Computed values

Compound, Space group, System, Functional, Remark, Result
the reaction HI* → H* + I* on Ru(0001) precovered with 11.8 F per nm², -, 1.02 nm² cell, RPBE//rev-vdW-DF2, not checked against measurements, reaction energy (each species adsorbed separately) -0.89 eV
amorphous Ga-Zn-O with Ga:Zn = 1:5, -, "H atom (neighbours Zn at 1.78 Å (which has 3 O), Zn at 1.79 Å (3 O), Zn at 1.92 Å (3 O); nearest O at 2.92 and 2.93 Å) at an O vacancy holding two H (charge 0; as two H on metals; the missing O was bonded to 4 Zn; nearest metals Zn at 1.6 Å, Zn at 2.1 Å, Zn at 2.1 Å, Zn at 2.7 Å and Zn at 3.5 Å)", HSE06 on r2SCAN geometries, "such values missed their lab check, which had only other elements; a learned potential made the glass; includes a lasting rearrangement of the glass", quadrupole coupling C_Q of ²H -0.042 MHz; field-gradient asymmetry η 0.67
"hydroxylated α-cristobalite SiO2(101) (single silanols, 4.9 OH/nm²)", -, "reaction O-W(NtBu)2(NMe2)* + H → O-W(NtBu)2(NMeCH2)* + H2 (hydrogen abstraction by a radical; following O-H* + W(NtBu)2(NMe2)2 → O-W(NtBu)2(NMe2)* + HNMe2; the grafted W is bonded to one O of the surface), 1.63 nm² cell", r2SCAN+rVV10, -, zero-point correction to the activation barrier (from the adsorbed state) -0.08 eV; zero-point correction to the transition-state energy (relative to the separated reactants) -0.07 eV; zero-point correction to the reaction energy (from the separated reactants to the separated products) -0.10 eV
monoclinic HfO2, P21/c, "In on Hf's site next to Nb on Hf's site, in its lowest form at each charge", HSEsol, not checked against measurements, relaxation volume (charge 0) -0.7 Å³; slope of the formation energy with tensile biaxial strain in the (001) plane (charge 0) 44 meV/%; slope of the formation energy with tensile strain under uniaxial stress along [100] (charge 0) 11 meV/%
4H-SiC, P63mc, "vanadium (V, which isn't a vacancy) on Si's site next to interstitial H, on the quasi-cubic site of Si, net spin 1 μB at charge +1 and 2 μB at charge 0", DD-r2SCAN, such values missed their lab check, emission width at 0 K (electron capture at charge +1) 0.35 eV; emission width at 0 K (hole capture at charge 0) 0.33 eV
Ga-substituted polar orthorhombic Hf0.75Zr0.25O2 with Ga on 12.5% of cation sites and 3.12% of the O sites vacant to compensate it, -, "stress-free, one quasi-random Hf21Zr7Ga4O62 cell", r2SCAN+rVV10, -, mean static permittivity (at fixed strain) 22.9; static permittivity along the long axis a (at fixed strain) 19.1; static permittivity along b (at fixed strain) 23.7; static permittivity along the polar axis c (at fixed strain) 26.0
"Zn monomer at a B step, the kind with triangular microfacets, on Zn(0001)", -, -, transition-state theory on r2SCAN+rVV10, "this method missed its lab check on barriers; only a scale, as the barrier is under 3 kT", rate per path of descending the step by a hop (25 °C) 7.8e+11 s⁻¹; rate per path of descending the step by a hop (100 °C) 7.8e+11 s⁻¹; rate per path of descending the step by a hop (250 °C) 7.9e+11 s⁻¹; rate per path of descending the step by a hop (400 °C) 8e+11 s⁻¹
amorphous In-Zn-O with In:Zn = 5:1, -, "In atom (bonded to 6 O; 3.83 Å from the defect) at an O vacancy holding two H (charge 0; as two H on metals; the missing O was bonded to 3 In; nearest metals In at 2.0 Å, In at 2.1 Å, In at 2.2 Å, In at 3.3 Å and Zn at 3.3 Å)", r2SCAN, "such values missed their lab check, which had only other elements; a learned potential made the glass", quadrupole coupling C_Q of ¹¹⁵In -318 MHz; field-gradient asymmetry η 0.45
MgSiO3 in non-crystalline form, -, "reaction Mg-O + NH3 → Mg-NH2 + H-O of one molecule with one Mg-O bond, at one 1.96 Å bond picked as typical, with the attacked Mg bonded to 4 O, and the leaving O to 1 Si and 3 Mg at angles of 90°, 95° and 156° to the bond, in the product", r2SCAN+rVV10, a learned potential made the glass; other bonds change too; the attacked bond doesn't fully break, distance from the attacked Mg to the leaving O 2.12 Å; distance from the attacked Mg to the molecule's N 2.13 Å; distance from the molecule's N to the transferred H 3.52 Å; distance from the leaving O to the transferred H 1.06 Å
"amorphous Si2N2O with surface concentrations [NH2] = 1.7 nm⁻², [OH] = 3.4 nm⁻² and [NH] = 3.4 nm⁻²", -, "etch step (*N)(*O)2SiF + HF(g) → (*O)2SiF2 + *NH (HF breaking the Si-N back bond), at the Si that starts bonded to F at 1.59, O at 1.62, O at 1.62 and N at 1.70 Å, whose 1.70 Å bond breaks, 1.18 nm² cell", r2SCAN+rVV10, "one patch of a glass that a learned potential made; one site of one small amorphous model; the surface is metastable, as it has a lower form", calculated gap of the thin slab with its surface states (before the step) 4.48 eV
substitutional In on the P site near the In-terminated InP(001) surface covered with Al2O3, -, "1.1 Å into the InP from interface 2, the lower cation-terminated (001) face of InP against Al2O3, at a site bonded to 4 In", TASK, one site in one model; one charge is only metastable; includes a wider rearrangement of the stack; the same calculation in HSE06 missed its lab check, transition level above valence band of InP (+4/+3) -0.07 eV; transition level above valence band of InP (+4/+2) -0.09 eV; transition level above valence band of InP (+3/+2) -0.11 eV
polar orthorhombic (Pca21) ZrO2 with Sc on 9.38% of the cation sites and V on 9.38% of the cation sites, -, "stress-free, one quasi-random Zr26Sc3V3O64 cell, lowest unconstrained path found for polarization reversal in 32 formula units", r2SCAN+rVV10, -, volume per cation site (at the transition state) 33.75 Å³; calculated band gap (at the transition state) 2.5 eV
"La2O3(0001) (hexagonal), starting from the bare surface, with 7.5 O per square nanometre exchanged for 2 Cl apiece", -, 1.20 nm² cell, r2SCAN+rVV10, "a rebuilt layer, which a real surface needn't reach", number of broken back bonds in the cell 9
reaction C2H5* → C2H4* + H* on Al-terminated Al3Ta(110) precovered with 4.3 C2H5 per nm², -, 1.4 nm² cell, RPBE//rev-vdW-DF2, not checked against measurements, reaction energy (each species adsorbed separately) -0.24 eV
β-Ga2O3 (C2/m) with Pb on 4.17% of the Ga sites (1.6×10²¹ cm⁻³), -, "periodic array of neutral dopants, site beside 6 O, at the undoped r2SCAN lattice, site symmetry m, no spin-orbit coupling", TASK on r2SCAN geometries, "not checked against measurements; another form is close in energy, and other methods may prefer it", "band velocity relative to the undoped band's (corrected for the array's band folding, conduction band, at the level that one electron per dopant would reach) 0.96; spectral weight kept by the unfolded band (conduction band, at the level that one electron per dopant would reach) 82 %; share of the band on Pb (conduction band, at the level that one electron per dopant would reach) 2.6 %; share of the band on the replaced atom before doping (conduction band, at the level that one electron per dopant would reach) 2.1 %"
aqueous hydrolysis of the Si-O bond of the silicon cluster model Si(SiH3)3-OH, -, "3 further explicit waters, in pure water, a second alternative to the lowest path found, associative path", LC-ωPBE-D3(BJ)/SMD//B3LYP-D4, this method missed its lab check, Gibbs energy barrier at 25 °C (largest rise from the reactants or any minimum reached first) 108.1 kJ/mol
isolated slab of 4 cation layers cleaved from bulk brookite TiO2 parallel to (210), -, "indexed on a 9.2 × 5.4 × 5.1 Å cell, with 7 H2O taken up on each face per 73 Å² cell", r2SCAN+rVV10, not checked against measurements, "change from the bulk in the spacing between cation layers 1 and 2 (counted from the surface, mean of both faces) -0.1 %; change from the bulk in the spacing between cation layers 2 and 3 (counted from the surface, mean of both faces) -0.1 %"
a-InGaZnO (In:Ga:Zn = 3:2:1), -, "O atom (bonded to 3 In and 1 Ga; 2.79 Å from the defect) at an O vacancy holding one H (charge +1; as H on metal; the missing O was bonded to 2 In and 1 Ga; nearest metals In at 1.9 Å, In at 2.1 Å, Ga at 2.7 Å, Ga at 3.1 Å and Ga at 3.4 Å)", r2SCAN, such values missed their lab check; a learned potential made the glass, quadrupole coupling C_Q of ¹⁷O -1.51 MHz; field-gradient asymmetry η 0.39
Si₂O≡Si• centre near the interface of SiO2 on Si0.75Ge0.25(001) pseudomorphically strained to Si, -, "0.7 Å into the Si0.75Ge0.25 from interface 2, total charge 0, reaction: Si• + H2 → Si-H + H", HISS, one path at one site in one model; the same calculation in HSE06 missed its lab check, reaction energy from separated reactants to separated products 1.13 eV
aqueous-phase reaction in which the HO2⁻ anion oxidizes the Si-H bond of a Si(SiH3)3-H cluster used to model silicon, -, "6 further explicit waters, etchant at 1 mol/L, one-step oxidation", ωB97M-V/SMD//B3LYP-D4, "this method missed its lab check; probably too high, as this functional overestimates saddles with a long O-O bond", "Gibbs energy of the transition state relative to the separated reactants (Si-O forms, H-O forms, Si-H breaks and O-O breaks, 25 °C) 102.0 kJ/mol"
"ring species C(CH3)(SiCl2)CHCHCHCH adsorbed on HfSi(210) with Si as the outermost layer (b axis shortest, a axis longest)", -, -, r2SCAN+rVV10//rev-vdW-DF2, the same calculation in rev-vdW-DF2 missed its lab check, "formation energy (against CH4(g), SiH4(g), HCl(g) and H2(g)) 3.40 eV"
slab of Pca2_1 Hf0.5Zr0.5O2(111) in contact on both sides with the (111) surface of short-circuited iridium electrodes, -, "6 cation planes thick, ordered alloy, fcc Ir strained to fit the film, abrupt single-domain model, polarization counted from cubic fluorite, with 1/2 O added for each outermost cation at its top interface, polarized away from the top interface, planes counted from the interface that the polarization points away from", r2SCAN+rVV10, not checked against measurements, density of states at the Fermi level in cation plane 1 0.018 per eV per cation; density of states at the Fermi level in cation plane 2 0.0010 per eV per cation; density of states at the Fermi level in cation plane 3 5.7e-05 per eV per cation; density of states at the Fermi level in cation plane 4 0.00015 per eV per cation; density of states at the Fermi level in cation plane 5 0.0031 per eV per cation; density of states at the Fermi level in cation plane 6 0.060 per eV per cation
NiAl, "Pm-3m, no. 221", "Ag randomly substituted for Al, 2.8 per 100 lattice sites, or 6% of the Al sites, atoms at rest, averaged over directions", r2SCAN + Kubo-Greenwood on PBEsol geometries, -, residual resistivity 5.6 μΩ cm; residual resistivity per defect concentration 2.0 μΩ cm per % of sites
amorphous Ga-Zn-O with Ga:Zn = 1:2, -, "O atom (bonded to 2 Ga and 1 Zn at 1.84 to 2.02 Å), defect-free, quenched sample 6", r2SCAN with semicore states, such values missed their lab check; a learned potential made the glass, quadrupole coupling C_Q of ¹⁷O 4.34 MHz
bixbyite In2O3, -, "Cd on the In site (CdIn), charge 0, spin 1/2, on the In site with 6 O at a mean 2.19 Å, about C2 symmetry, nucleus: In with 6 O at 2.17 to 2.19 Å, 2.19 Å from the atom with the most spin, mean of 2 alike", r2SCAN on HSE06 geometries, -, quadrupole coupling eQVzz/h of ¹¹⁵In 148 MHz; net spin on the atom (in its Voronoi cell) -0.001 electrons
shorted metal-ferroelectric-metal structure of Pca2_1 ZrO2(001) with Ti-terminated TiN(111) as top and bottom electrodes, -, "8 cation planes thick, rock-salt TiN strained to fit the film, abrupt single-domain model, polarization counted from cubic fluorite, with 1/2 O added and 1/2 H added for each outermost cation at its top interface, polarized away from the top interface", TASK on r2SCAN+rVV10 geometries, "not checked against measurements; a band edge is near the Fermi level in r2SCAN+rVV10, so carriers may spill into the film", out-of-plane electric field in the film (negative if it opposes the polarization) -4.7 MV/cm
perovskite (BaTiO3)_8 containing 4 Ba-site Nd and 4 Ti-site Al, -, "one quasi-random cell, stress-free, space group Cc, pseudocubic axes a ≤ b ≤ c", LDA, not checked against measurements; includes local shifts around the defects, mean polar displacement of Ti along a 0.001 Å; mean polar displacement of Ti along b 0.001 Å; mean polar displacement of Ti along c 0.007 Å; ionic polarization from formal charges 1.7 μC/cm²
single H trapped at an O vacancy in amorphous In–Si–O with an In:Si cation ratio of 14:1, -, "charge +1, with H bonded to In at 1.82 Å, In at 2.10 Å, and 2.68 Å from the nearest O", r2SCAN, a learned potential made the glass; this method's wavenumbers just missed their lab check, highest harmonic wavenumber of H 1415 cm-1; Bader charge of H -0.42 e
homogeneous gas-phase protolytic reaction between SiH3N(CH3)2 and CH3CH2OH producing SiH3OCH2CH3 and HN(CH3)2, -, -, ωB97M-V//ωB97X-D3(BJ), -, Eckart tunneling factor at the highest transition state (100 °C) 2.5; Eckart tunneling factor at the highest transition state (200 °C) 1.7; Eckart tunneling factor at the highest transition state (300 °C) 1.5; Eckart tunneling factor at the highest transition state (400 °C) 1.3
the aqueous cleavage of the In-P bond of In(OH)2(H2O)-PH2 (a cluster model of InP) by H2SO4, -, "3 further explicit waters, etchant at 1 mol/L, its parts already together, a path on which the metal first binds the new group", LC-ωPBE-D3(BJ)/SMD//B3LYP-D4, "this method missed its lab check; the metal has fewer neighbors than in many solids, so may react far more easily than its film; the metal may hold too few waters; ωB97M-V's barriers on metals are below measured ones", "Gibbs energy barrier at 25 °C (largest rise from the reactants or any minimum reached first, even off the path) 69.1 kJ/mol; log10 of the Eyring rate per bond in s⁻¹ (25 °C, 1 mol/L of preassociated etchant) 0.7"
the reaction Zr(CH3)2Cp2* → Zr(CH3)2(Cp)* + (Cp)* on Si-terminated ZrSi2(021) (axes c < a < b), -, -, harmonic transition-state theory on rev-vdW-DF2, "this method missed its lab check on barriers; the path may rise further; only an estimate, as no saddle converged", "log10 of the forward rate constant in s⁻¹ (200 °C) -8.9; log10 of the forward rate constant in s⁻¹ (300 °C) -5.2; log10 of the forward rate constant in s⁻¹ (400 °C) -2.6; log10 of the backward rate constant in s⁻¹ (300 °C, per site at unit coverages) -9.0; log10 of the reaction probability per collision from the gas (300 °C) -13.5"
luzonite Ga3AlAs4, -, "Y on the Al site (YAl), an ordered alloy, in the growth that favours it most, with chemical potentials relative to the elements of -2.73 eV for Y and -0.34 eV for Al", r2SCAN with HSE06 band edges, the defect may not keep this charge in a larger cell; not checked against measurements, formation energy with Fermi level at valence band top (charge +1) 2.88 eV; formation energy with Fermi level at valence band top (charge -1) 4.67 eV